{"formula": "Pr3MoO7", "sg": "P2_12_12_1, orthorhombic", "xc": "r2SCAN+U", "average QTAIM charge of Pr [e]": 2.22, "average QTAIM charge of Mo [e]": 2.64, "average QTAIM charge of O [e]": -1.33}
{"formula": "Cu3(SeO3)2Cl2", "sg": "P-1, triclinic", "xc": "r2SCAN+U", "average QTAIM charge of Cu [e]": 1.23, "average QTAIM charge of Se [e]": 2.11, "average QTAIM charge of Cl [e]": -0.61, "average QTAIM charge of O [e]": -1.12}
{"formula": "TaW4Si10", "sg": "I4/mmm, tetragonal", "xc": "r2SCAN meta-GGA", "average QTAIM charge of Ta [e]": 0.91, "average QTAIM charge of W [e]": 0.12, "average QTAIM charge of Si [e]": -0.14}
{"formula": "La2PdPt6B", "sg": "R-3m, rhombohedral", "xc": "r2SCAN meta-GGA", "average QTAIM charge of La [e]": 1.70, "average QTAIM charge of Pd [e]": -0.35, "average QTAIM charge of Pt [e]": -0.57, "average QTAIM charge of B [e]": 0.38}
{"formula": "Ca6Pd2Al", "sg": "Immm, orthorhombic", "xc": "r2SCAN meta-GGA", "average QTAIM charge of Ca [e]": 1.16, "average QTAIM charge of Pd [e]": -2.47, "average QTAIM charge of Al [e]": -2.01}
{"formula": "Hg3(BO3)2", "sg": "R-3c", "xc": "r2SCAN+rVV10", "average QTAIM charge of Hg [e]": 1.08, "average QTAIM charge of B [e]": 2.40, "average QTAIM charge of O [e]": -1.34}
{"formula": "Sr6GeO8", "sg": "Fm-3m", "xc": "r2SCAN meta-GGA", "average QTAIM charge of Sr [e]": 1.55, "average QTAIM charge of Ge [e]": 2.37, "average QTAIM charge of O [e]": -1.46}
{"formula": "LaBiSe", "sg": "P4/nmm, tetragonal", "xc": "r2SCAN+rVV10", "average QTAIM charge of La [e]": 1.73, "average QTAIM charge of Bi [e]": -0.45, "average QTAIM charge of Se [e]": -1.28}
{"formula": "Ba3Zn4Sn2", "sg": "C2/m", "xc": "r2SCAN meta-GGA", "average QTAIM charge of Ba [e]": 1.25, "average QTAIM charge of Zn [e]": -0.39, "average QTAIM charge of Sn [e]": -1.10}
{"formula": "C2H2CuN3", "sg": "P-1, triclinic", "xc": "r2SCAN+rVV10", "average QTAIM charge of Cu [e]": 0.68, "average QTAIM charge of C [e]": 1.07, "average QTAIM charge of N [e]": -1.00, "average QTAIM charge of H [e]": 0.09}
{"formula": "Sr2MgZn3Al4", "sg": "P-4m2", "xc": "r2SCAN meta-GGA", "average QTAIM charge of Sr [e]": 1.33, "average QTAIM charge of Mg [e]": 1.40, "average QTAIM charge of Zn [e]": -1.26, "average QTAIM charge of Al [e]": -0.07}
{"formula": "(HPOCl3)(AsF6)", "sg": "Pnma, orthorhombic", "xc": "r2SCAN+rVV10", "average QTAIM charge of H [e]": 0.71, "average QTAIM charge of As [e]": 3.26, "average QTAIM charge of P [e]": 3.28, "average QTAIM charge of O [e]": -1.43, "average QTAIM charge of Cl [e]": -0.54, "average QTAIM charge of F [e]": -0.70}